First-principles data

Crystal	Space group	Functional	Result
TiFePtZn	F4̄3m, cubic	MACE-MPA-0 (machine-learned potential)	C44 88.69 GPa; highest phonon frequency at q = 0 for the cell used in the calculation 235.0 cm⁻¹; polycrystalline Poisson's ratio ν (Hill average) 0.418; longitudinal sound speed in the polycrystalline material 4.364 km s⁻¹; shear sound speed (polycrystalline) 1.634 km s⁻¹; elastic-constant Debye temperature TD 229.5 K
YGa₂	I4₁/amd, tetragonal	PET-OMat-S (machine-learned potential)	C44 49.82 GPa; polycrystalline Poisson's ratio ν (Hill average) 0.232; longitudinal sound speed in the polycrystalline material 4.737 km s⁻¹; shear sound speed (polycrystalline) 2.797 km s⁻¹; elastic-constant Debye temperature TD 333.1 K